crystal; space group; case; method; remark; result
monoclinic ZrO2; P21/c; Pb on Zr's site; r2SCAN; this charge state isn't settled; QTAIM charge of the Pb atom with the defect in the +2 charge state 2.22 e
CuAu-ordered GaAlAs2; P-4m2; Pb on Ga's site, an ordered alloy; r2SCAN; -; "QTAIM charge of the Pb atom with the defect in the +1 charge state 0.61 e; QTAIM charge of the Pb atom with the defect in the 0 charge state 0.59 e; QTAIM charge of the Pb atom with the defect in the -1 charge state 0.59 e"